Calculated properties

Task: estimate the rev-vdW-DF2 result for an ordered monolayer of the alcohol C12H26O (R-OH → RO* + ½ H2, R = dodecyl) on clean iridium (111) surface (1-molecule cell, 5.24 molecules/nm²) (remark: not checked against measurements).
Answer: work function Φ of the uncoated substrate 5.79 eV

Q: What does optB88-vdW on rev-vdW-DF2 geometries give for an ordered monolayer of the phosphonic acid C10H6F17O3P (R-PO(OH)2 → RPO3* + H2, R = 1H,1H,2H,2H-perfluorodecyl) on bare Al(111) (2.9 molecules per nm², 1 per cell) (remark: not checked against measurements; noisy by about 0.05 eV)?
A: The work function Φ of the uncoated substrate is 4.20 eV.

Q: What does BEEF-vdW on rev-vdW-DF2 geometries give for an ordered monolayer of the carboxylic acid C19H38O2 (R-COOH → RCOO* + ½ H2, R = octadecyl) on clean copper (110) surface (1-molecule cell, 3.72 molecules/nm²) (remark: not checked against measurements)?
A: The work function Φ of the uncoated substrate is 4.66 eV.